Calculated properties

Formula, Symmetry, Case, Method, Remark, Result
solid Hf(C8H13O3)2(OiPr)2 (C8H13O3 has SMILES CC([O-])=CC(=O)OC(C)(C)C), -, "molecular crystal, space group C2/c, 2 formula units per primitive cell", rev-vdW-DF2, "this method missed its lab check on differences between like compounds; probably too high, as the crystal has no thermal expansion or disorder; a very soft mode may overstate the entropy and pressure", molar entropy of sublimation at T = 298 K and p = 1 bar 281 J/(mol K)
(H2)_i in amorphous In–Ga–Zn–O (In:Ga:Zn = 3:1:2), -, -, r2SCAN meta-GGA, a learned potential made the glass; not checked against measurements, "standard deviation across sites next to voids of the minimum single-hop activation energy for H2 → M–H + OH (q = 0) 0.25 eV; site-to-site standard deviation of the lowest activation energy for a single H2 hop (sites beside voids, charge 0) 0.45 eV"
"Pca2₁ Hf0.5Zr0.5O2 with 6.25% La on cation sites, compensated by vacancies on 1.56% of O sites", -, "(001) film at +2% biaxial strain, one quasi-random Hf15Zr15La2O63 cell, uniform polarization reversal through the tetragonal structure", GGA-PBEsol, "not checked against measurements; the tetragonal structure is no minimum here, so the path may pass by others", "switching barrier Eb 53.2 meV per formula unit; energy offset of the reversed-polarization state from the starting state, without dopant migration 33.4 meV per formula unit; Ps along c (ΔP/2) 40.4 μC cm⁻²"
amorphous In-Ga-Zn oxide (In:Ga:Zn = 5:1:3), -, "O atom (bonded to 3 In; 3.55 Å from the defect) at an O vacancy (charge 0; the missing O was bonded to 3 In and 1 Zn; nearest metals In at 1.7 Å, In at 1.9 Å, Zn at 2.2 Å, In at 2.7 Å and In at 3.5 Å)", LAK on r2SCAN geometries, such values missed their lab check; a learned potential made the glass, ¹⁷O NMR quadrupolar coupling parameter C_Q 3.85 MHz
the gas-phase reaction ZnHI → Zn + HI, -, -, ωB97M(2)//PBE0-D3(BJ), not checked against measurements, one-step activation enthalpy at 298 K 278.2 kJ/mol
amorphous HfO2 with 6.7 F per nm², -, "reaction Hf* + 4 F* + 4 HCOOH(g) → Hf vacancy + Hf(HCOO)4(g) + 4 HF(g) at a top Hf atom (originally bonded to 5 F and 1 O), 1.19 nm² cell", r2SCAN+rVV10, "this method missed its lab check on which materials etch; one patch of a glass that a learned potential made; the surface is metastable, as it has a lower form", "overall reaction energy, normalized per atom removed 4.90 eV"
OH-terminated amorphous SiO2 (4.1 OH nm⁻²), -, "tetrakis(dimethylamido)hafnium adsorbed on a full inhibitor layer of CF3COOH (bound by CF3COOH + OH* → C2O2F3* + H2O; 3.4 per nm²), less one molecule per cell,, 1.45 nm² cell", HSE06-D3(BJ)//r2SCAN+rVV10, not checked against measurements; one patch of a glass that a learned potential made; the slab has a lower form, "adsorption energy for molecular (undissociated) adsorption, negative if favorable -0.68 eV"
a-InGaZnO4 cooled at a rate of 270 × 10¹² K/s, -, "O atom (bonded to 2 In and 1 Zn at 1.88 to 2.10 Å), defect-free, quenched sample 8", HSE06 on r2SCAN geometries, such values missed their lab check; a learned potential made the glass, ¹⁷O NMR quadrupolar coupling parameter C_Q 4.61 MHz
interstitial O in a W(110)/m-HfO2(010)/W(110) stack, -, "10.2 Å from the electrode's outer plane at interface 2, in the monoclinic HfO2, 9.4×10¹³ per cm²", LAK, one site in one model; a lone defect's would differ; only one void was searched; not checked against measurements, "defect formation energy, EF set by the metal electrode, μ from the total energy of the O2 molecule -1.46 eV"
zinc blende GaN with Zn on 33.3% of the cation sites and Nb on 16.7% of the cation sites, -, "stress-free, one quasi-random Ga24Zn16Nb8N48 cell", r2SCAN+rVV10, -, average AIM (Bader) charge of Ga 1.64 e; average AIM (Bader) charge of Nb 2.32 e; average AIM (Bader) charge of Zn 1.11 e; average AIM (Bader) charge of N -1.58 e
isolated neutral K–Cu diatomic system, -, "lowest electronic state found, relative to the separate atoms", scalar-relativistic PBE0, not checked against measurements, interatomic potential at 1.1 Å 46.14 eV; interatomic potential at 1.2 Å 29.56 eV; interatomic potential at 1.3 Å 18.83 eV; interatomic potential at 1.4 Å 11.97 eV; interatomic potential at 1.5 Å 7.594 eV; interatomic potential at 1.6 Å 4.788 eV
"Ga–As bond scission in aqueous Ga(OH)2(H2O)-AsH2, a molecular model of GaAs, by H2O with the aid of NH3", -, "3 further explicit waters, etchant at 1 mol/L, hydrolysis", ωB97M-V/C-PCM//B3LYP-D4, this method missed its lab check; a structure keeps a stray imaginary mode; includes the metal's uptake of water; the metal may hold too few waters, "free energy of the intermediate with respect to the isolated reactants at 25 °C (bond unbroken, no new group on the metal center except water) 59.4 kJ/mol"
Mo(110) (clean surface), -, "inhibitor layer of 1,3-diisopropylimidazol-2-ylidene (bound by IiPr → C9H15N2* + ½ H2), 1.54 nm² cell", RPBE//r2SCAN+rVV10, r2SCAN+rVV10 missed its lab check on layers' densities and losses, saturation coverage θ_sat (filled until no sites remain or further molecules gain over 2.0 eV less than the first) 1.3 molecules per nm²
free-standing (010) slab of polar orthorhombic (Pca21) Hf0.5Zr0.5O2 with 6 cation layers, -, "polar axis c, Hf and Zr in alternate planes, with 1 HCl taken up on each face per 27 Å² cell", r2SCAN+rVV10, not checked against measurements, "projection of the mid-slab polar displacement onto its bulk direction, normalized by the bulk magnitude 108 %; abs. IP polar displacement, cations vs. anions, film center 0.313 angstrom; absolute value of the out-of-plane polar displacement u_OOP (cations relative to anions, slab centre) 0.000 angstrom"
amorphous InGaO_x (In/Ga = 1/5), -, "Ga atom (neighbours O at 1.79, 1.88 and 2.00 Å; H at 1.53 Å; nearest metal Ga at 3.01 Å; 1.53 Å from the defect) at an O vacancy holding one H (charge +1; as H on metal; the missing O was bonded to 3 Ga; nearest metals Ga at 2.0 Å, Ga at 2.2 Å, Ga at 2.7 Å, Ga at 3.0 Å and Ga at 3.3 Å)", r2SCAN ΔSCF, "not checked against measurements; a learned potential made the glass; includes a lasting rearrangement of the glass; without the cell's charged background, about 0.2 eV higher per unit of positive charge", gallium 2p core-level binding energy minus its mean value in the film without defects -0.30 eV
decomposition of *CCCCC to *CCCC and *C over CsCl-type RuSi(110) with mixed Ru/Si termination, -, -, harmonic transition-state theory on r2SCAN+rVV10//rev-vdW-DF2, the same calculation in rev-vdW-DF2 missed its lab check on barriers; the surface itself rearranges, "log10 of the reverse rate coefficient in s⁻¹ per surface site at 300 °C, for unit coverages of the reacting species 0.9"
copper interstitial in amorphous AlN, -, "charge -1, Fermi level at mid-gap, mean over cells' lowest sites", DD-PBE0 on r2SCAN geometries, not checked against measurements; a learned potential made the glass, solution energy relative to an isolated Cu atom -0.74 eV
atomic nitrogen adsorbed as a layer on Al/Co-terminated CoAl(110), -, 0.91 nm² cell, rev-vdW-DF2, the program warned about an electronic state, surface work function at 4.4 adsorbates/nm² 5.21 eV; average Bader charge per adsorbate at a coverage of 4.4 nm⁻² -1.50 e; surface work function at 6.6 adsorbates/nm² 5.45 eV; average Bader charge per adsorbate at a coverage of 6.6 nm⁻² -1.44 e
O vacancy near the interface of nitrided SiO2 on Si(001), -, "1.2 Å into the amorphous SiO2 from interface 1, total charge 0, reaction: Si-Si + H2 → Si-H + H-Si", HSE06 + transition-state theory with a kT/h prefactor, one path at one site in one model; not checked against measurements, log₁₀ of the forward reaction rate (s⁻¹) including zero-point energy at 125 °C -17.8; log₁₀ of the forward reaction rate (s⁻¹) including zero-point energy at 400 °C -5.0; base-10 logarithm of the reverse rate constant (s⁻¹) including zero-point energy at 125 °C -13.4; base-10 logarithm of the reverse rate constant (s⁻¹) including zero-point energy at 400 °C -2.4
"F⁻ formation from gaseous TaF4(NH2) by electron-induced ion-pair dissociation, leaving TaF3(NH2)⁺", -, -, B2GP-PLYP-D3(BJ)//ωB97X-D3(BJ), not checked against measurements, thermochemical threshold Eth(0 K) 9.65 eV
gas-phase reaction Mo(NMe2)4 + H2O → Mo(NMe2)3(OH) + HNMe2, -, -, PBE0-D3(BJ), -, "magnitude of the imaginary frequency at the transition state 924 cm-1; r‡(O···H), breaking 1.221 angstrom; r‡(Mo···N), breaking 2.120 angstrom; TS N-H bond distance (bond being made) 1.255 angstrom; TS Mo-O bond distance (bond being made) 2.318 angstrom"
splitting of a free CrO2Br2 molecule into neutral CrOBr2 and O fragments, -, -, ωB97M-V//ωB97X-D3(BJ), "not checked against measurements; unsure, as CCSD(T) disagrees; the double hybrid and the other functionals disagree", bond dissociation energy at 0 K 3.42 eV
diamond cubic Si, -, "Ga-Ga pair (Ga_Si–Ga_Si), charge -1, spin 1/2, about D3d symmetry, nucleus: Si with 4 Si at 2.34 to 2.36 Å, 3.88 Å from the atom with the most spin, mean of 12 alike", HSE06 hybrid DFT, -, N↑ − N↓ in the atom's Voronoi cell 0.000 electrons
cleavage of the Si–N bond of the silicon nitride cluster model SiF3-N(SiH3)2 by HCl in aqueous solution, -, "3 further explicit waters, etchant at 1 mol/L, its parts already together, associative path", r2SCAN-D4/SMD//B3LYP-D4, this method missed its lab check; the change with temperature is unreliable; ωB97M-V's Si-N barriers are far below those from measured etch rates, "log10 k (Eyring, per bond, k in s⁻¹, 80 °C, 1 M preassociated etchant) 3.5"
amorphous 2:1:2 indium-gallium-zinc oxide, -, "O atom (bonded to 2 In and 1 Zn; 3.37 Å from the defect) at interstitial H (charge -1; as a hydroxyl; nearest metals Zn at 2.3 Å, In at 2.5 Å, Zn at 2.5 Å, In at 2.6 Å and Ga at 2.7 Å)", LAK on r2SCAN geometries, "such values missed their lab check; a learned potential made the glass; it may ionize in a larger cell; metals trap two of the electrons, and in HSE06 such forms are almost never as stable as charge +1; includes a lasting rearrangement of the glass", ¹⁷O NMR quadrupolar coupling parameter C_Q -1.90 MHz
CuAu-I ordered InGaAs2, P-4m2, "Hf migration by the interstitial mechanism, an ordered alloy, path: the lowest for long-range travel within one plane, charge +2", GGA-PBEsol, a rival form or path lies close; not checked against measurements, "migration volume (positive if pressure raises the barrier) -11.8 Å³; strain derivative of the migration barrier for biaxial strain in the (001) plane (tensile positive) 64 meV/%; minimum strain derivative of the migration barrier over orientations, for tensile strain under uniaxial stress along [100] of the tetragonal cell 28 meV/%; highest slope of migration energy versus tensile strain among orientations, uniaxial stress along [100] (tetragonal axes) 31 meV/%"
an isolated pair of neutral Rh and Ag atoms, -, "lowest electronic state found, relative to the separate atoms", scalar-relativistic PBE0, not checked against measurements, interatomic potential at 2.4 Å -1.457 eV
Zn at the coincidence interface of Ru(0001) with Ti-terminated TiN(111), -, "one solute atom per 1.01 nm², matched at 16:13 surface cells, rotated by 13.9°, TiN strained by 0.3% and 0.3%", r2SCAN meta-GGA, "this method missed its lab check; an idealized interface, with no sites tried inside the TiN; the conductor would break within itself first", "free-surface minus interface segregation energy per solute atom (Rice-Wang, negative = embrittling), with the solute on the Ru fracture surface -0.73 eV; change in ideal work of separation per area, solute remaining on the Ru surface -0.12 J/m^2"
untwisted (0°) InSe bilayer with AbbA BccB interlayer registry, -, "under a vertical pressure of 1 GPa, sites lettered from the bottom, anions in capitals", HSE06 on r2SCAN+rVV10 geometries, not checked against measurements, VB maximum at 0.17 of the Γ-to-M segment (upper vacuum level set to zero) -6.078 eV; contribution of layer 1 from the bottom to the valence band maximum 51 %; contribution of layer 2 from the bottom to the valence band maximum 49 %; vacuum-aligned CBM at the Gamma point (top-side vacuum reference) -4.287 eV; wavefunction weight on layer 1 from the bottom at the conduction band edge Ec 48 %; wavefunction weight on layer 2 from the bottom at the conduction band edge Ec 52 %
decomposition of surface-bound CH3C(O)CHO to surface-bound CH3C(CH)O and oxygen adatom on Cu(111), -, -, r2SCAN+rVV10//rev-vdW-DF2, not checked against measurements, reaction energy for separately adsorbed reactants and products 0.16 eV
TiN, Fm-3m, "suspended (100)-oriented film, 0.64 nm in thickness,, 3 atomic layers", RPBE on rescaled r2SCAN geometries, this method missed its lab check on elements' work functions, work function 2.75 eV
"Y-doped InGaZnO4 (R3m, 25% of Ga sites substituted, 3.1×10²¹ cm⁻³)", -, "crystal with Ga and Zn in separate layers, periodic array of neutral dopants, at the undoped r2SCAN lattice, no spin-orbit coupling", TASK on r2SCAN geometries, the same calculation in HSE06 missed its lab check, calculated doping-induced band gap change between the host-like band edges 0.200 eV